DFT results

Calculations on SnGaPd in F-43m with DFT (r2SCAN) yield a unit-cell edge length a of 6.212 Å, a density of 8.171 g/cc, a mean nearest-neighbour (NN) spacing of 2.690 Å and an average distance from Ga to its 4 nearest neighbors of 2.690 Å.